DFT results

1. free-standing (100) slab of monoclinic (P21/c) HfO2 with 6 cation layers, with 2 HCl taken up on each face per 27 Å² cell: r2SCAN+rVV10 (remark: not checked against measurements; sensitive to the arrangement of H; the k-mesh can miss a band edge) IP (average of both sides) 7.95 eV, electron affinity averaged over both surfaces 3.92 eV, computed bandgap energy (counting any surface states) 4.03 eV
2. clean Si(001)-(2×1) under −3.0% biaxial strain, reaction Al (adatom) + Si (top layer) → Al (top layer) + Si (adatom) (an adatom's exchange into the top layer), 2.22 nm² cell: r2SCAN+rVV10 ZPE correction to the reaction energy 0.00 eV
3. CH3CH(CH)CH3 adsorbed on the Al-terminated (110) surface of γ-TiAl: rev-vdW-DF2 shortest C–Al bond length between adsorbate and surface 2.21 angstrom, shortest C–Ti bond length between adsorbate and surface 2.28 angstrom, shortest H–Ti bond length between adsorbate and surface 1.98 angstrom, intramolecular C–H bond length of the adsorbed species 1.16 angstrom, longest carbon-carbon bond length in the adsorbate 1.57 angstrom
4. rutile TiO2 with 2 Ti replaced by Al and 1 oxygen vacancy in a supercell of 16 formula units, lowest arrangement found, (110) film clamped to the lattice of MoO2, space group C2: DD-PBE0 on r2SCAN+rVV10 geometries (remark: not checked against measurements; the rutile cell can't hold a distortion that may lower it; for one orientation of the dopants) computed bandgap energy 3.52 eV
5. clean W(110), reaction [CH2O]* + Mo(NtBu)2(NMe2)2 → NMe2* + [CH2O]Mo(NtBu)2(NMe2)* (Mo(NtBu)2(NMe2)2 = bis(tert-butylimido)bis(dimethylamido)molybdenum) at a full inhibitor layer of trimethoxy(propyl)silane (bound by Si(nPr)(OMe)3 → SiC5H13O2* + CH2O* + ½ H2; 2.0 per nm²), 1.48 nm² cell: r2SCAN+rVV10 (remark: not checked against measurements; an unconfirmed saddle) apparent activation energy relative to the separated reactants 1.60 eV, transition-state energy relative to the adsorbed state 2.49 eV
6. Cu(110) slab, initially bare, with I surface coverage of 8.4 atoms per square nanometre, reaction HI(g) → I(surface) + 1/2 H2(g), 0.72 nm² cell: RPBE//r2SCAN+rVV10 (remark: r2SCAN+rVV10 missed its lab check; a rebuilt layer, which a real surface needn't reach) mean ΔE_rxn from zero up to this coverage -0.80 eV
7. SiMe3F adsorbed on amorphous SiO2 with 4.1 OH per nm², coverage 0.69 per nm², intact: rev-vdW-DF2//r2SCAN+rVV10 (remark: the same calculation in r2SCAN+rVV10 missed its lab check; one small patch, and a learned potential made the glass; the surface is metastable, as it has a lower form) adsorption energy, defined as E(adsorbate/surface) − E(surface) − E(free adsorbate) -0.81 eV
8. layered hexagonal polymorph of GaN with its layers kept planar, clamped to the wurtzite phase's (0001) plane at -1% biaxial strain: DFT-r2SCAN (remark: not checked against measurements) lattice parameter a 3.152 angstrom, unit-cell edge c 5.251 angstrom
9. dissociative attachment of a free electron to an isolated OsI molecule to form Os⁻ and I: PBE0-D3(BJ)//ωB97X-D3(BJ) (remark: not checked against measurements) minimum energy thermochemically required for the reaction at 0 K 1.55 eV
10. Ca–Ti pair (neutral atoms, isolated), lowest electronic state found: scalar-relativistic r2SCAN energy of the highest occupied orbital at an internuclear distance of 1.1 Å -3.54 eV, energy of the highest occupied orbital at an internuclear distance of 1.2 Å -2.85 eV, energy of the highest occupied orbital at an internuclear distance of 1.3 Å -2.43 eV, energy of the highest occupied orbital at an internuclear distance of 1.4 Å -2.20 eV, energy of the highest occupied orbital at an internuclear distance of 1.5 Å -2.11 eV, energy of the highest occupied orbital at an internuclear distance of 1.6 Å -2.11 eV
11. reduced-density amorphous InGaZnO4 (ρ = 4.75 g cm⁻³), O atom (bonded to 3 Ga at 1.83 to 1.93 Å), defect-free, quenched sample 3: LAK on r2SCAN geometries (remark: such values missed their lab check; a learned potential made the glass) ¹⁷O NMR quadrupolar coupling parameter C_Q 4.52 MHz
12. one Au atom on free-standing monolayer 1T-TiS2 with two S vacancies, one in each face and as close as they can be: HSE06+rVV10 on r2SCAN+rVV10 geometries (remark: not checked against measurements; the empty opening is metastable; leaving the opening costs more) permeation barrier across the sheet, referenced to the landing site 1.52 eV
13. an extra H atom in amorphous Ta2N, in one cell, at the highest saddle of the easiest endless path, with nearby atoms Ta 1.80, Ta 1.89, Ta 1.94 Å away, without zero-point energy: RPBE on rescaled r2SCAN geometries (remark: not checked against measurements; for H in metallic glasses such barriers are mostly above the measured ones; a learned potential made the glass) activation energy of permeability (per atom, from H2 gas) 0.31 eV, activation energy for diffusion 0.75 eV
14. hexagonal Ru (ruthenium) (P63/mmc, hexagonal), (0 1 -1 12) free surface, unreconstructed, vicinal to (0001): r2SCAN+rVV10 on rescaled PBEsol geometries (remark: not checked against measurements) γ_surf 3.40 J/m^2
15. amorphous In-Ga-Zn-O (In:Ga:Zn = 5:1:3), In atom (with a share of the trapped electrons; neighbours O at 2.11, 2.16, 2.20 and 2.42 Å; nearest metal In at 2.92 Å; 1.77 Å from the defect) at an O vacancy (charge 0; the missing O was bonded to 3 In and 1 Zn; nearest metals In at 1.7 Å, In at 1.8 Å, In at 2.7 Å, Zn at 2.7 Å and In at 3.6 Å): HSE06 on r2SCAN geometries (remark: such values missed their lab check, which had only other elements; a learned potential made the glass; the sign means little, as η is near 1) indium-115 quadrupolar coupling C_Q 199 MHz, EFG asymmetry parameter η 0.93
16. gadolinium- and scandium-doped Pca2_1 Hf0.5Zr0.5O2 with the two dopants on 3.12% and 3.12% of the cation sites respectively and 1.56% of the O sites vacant for charge compensation, stress-free, one quasi-random Hf15Zr15GdScO63 cell, uniform polarization reversal through the tetragonal structure: HSE06 on r2SCAN+rVV10 geometries (remark: not checked against measurements) barrier height for polarization switching 40.4 meV per formula unit
17. amorphous Al2O3 with 7.2 OH per nm², reaction [C2H5S]* + Mo(CO)6 → [C2H5S]Mo(CO)5* + CO at a full inhibitor layer of ethanethiol (bound by EtSH + OH* → C2H5S* + H2O; 4.5 per nm²), 1.11 nm² cell: r2SCAN+rVV10 (remark: one patch of a glass that a learned potential made; the slab has a lower form) d(Mo–S) of the reacting pair at the TS 3.15 angstrom, d(Mo–C) of the reacting pair at the TS 2.84 angstrom
18. gaseous Co(iPr-amd), name: (N,N'-diisopropylacetamidinato)cobalt: B2GP-PLYP-D3(BJ)//ωB97X-D3(BJ) (remark: not checked against measurements; spin-contaminated; an electronic state is unsure; a ground state's spin is unsure) adiabatic EA 0.64 eV
19. orthorhombic MoRhP (Pnma, orthorhombic), axes b < a < c: DFT-r2SCAN lattice parameter a 5.948 angstrom, lattice parameter b 3.918 angstrom, unit-cell edge length c 6.978 angstrom
20. amorphous In-Ga-Zn-O (In:Ga:Zn = 1:2:1), H atom (neighbours Zn at 1.61 Å (which has 3 O), In at 1.92 Å (5 O); nearest O at 2.33 and 2.62 Å) at interstitial H (charge -1; as H on metal; nearest metals Zn at 1.6 Å, In at 1.9 Å, Ga at 2.8 Å, In at 2.9 Å and In at 2.9 Å): LAK on r2SCAN geometries (remark: such values missed their lab check, which had only other elements; a learned potential made the glass; usually not the lowest form at this charge) quadrupolar coupling C_Q(²H) 0.076 MHz, EFG asymmetry parameter η 0.11
21. periclase (magnesium oxide), Y-for-Mg substitution (YMg), charge +1: DFT-r2SCAN Y displacement from the ideal lattice site 0.00 angstrom
22. the gas-phase reaction BBr3(OMe2) → BBr3 + Me2O: a collision-limit estimate on PBE0-D3(BJ) (remark: not checked against measurements) log10 of an upper bound on the high-pressure rate constant in s⁻¹ at 200 °C 12.6
23. reaction Ti(CH3CH(CH3)O)(NH2)* → Ti(CH3CH(CH3)OH)(NH)* on N/Ti-terminated TiN(100): rev-vdW-DF2 (remark: this method missed its lab check) reaction barrier measured from the adsorbed reactant 2.45 eV
24. polar orthorhombic (Pca21) Hf0.5Zr0.5O2 with Ti on 6.25% of the cation sites, (001) film at +3% biaxial strain, one quasi-random Hf15Zr15Ti2O64 cell: DFT-PBEsol (remark: not checked against measurements) mean static relative permittivity at constant strain 32.0, static dielectric constant normal to the film at fixed strain 32.5, direction-averaged optical permittivity 5.41, long-axis (a) static dielectric constant, strain-clamped 23.6, ε22^S (static) 40.0, εc at fixed strain (static, polar axis) 32.5